compound  case  theory  remark  oxygen-17 quadrupolar coupling C_Q [MHz]
reduced-density amorphous InGaZnO4 (ρ = 5.53 g cm⁻³)  O atom (bonded to 3 Ga; 2.75 Å from the defect) at an O vacancy (charge +2; the missing O was bonded to 2 Ga and 2 Zn; nearest metals Zn at 2.1 Å, Ga at 2.3 Å, Ga at 2.4 Å, Zn at 2.4 Å and Ga at 2.9 Å)  LAK on r2SCAN geometries  such values missed their lab check; a learned potential made the glass  5.43